Simulation summary

## near-interfacial V_O defect with one Cl atom added, a-HfO₂ on a-In₂O₃, at a depth of 0.0 Å in amorphous HfO₂ from interface 1
HISS results
remark: one site in one model; a lower structure may be missing; not checked against measurements
E_bind of Cl (isolated-atom reference, positive = stable against loss of the atom), E_F at the amorphous In₂O₃ VBM: -0.44 eV
binding energy E_b referenced to an isolated Cl atom, positive for a bound state, for the Fermi level at the middle of the amorphous In₂O₃ band gap: 1.04 eV
energy required to remove the Cl atom to a free atom, with the Fermi level at the CBM of amorphous In₂O₃: 2.52 eV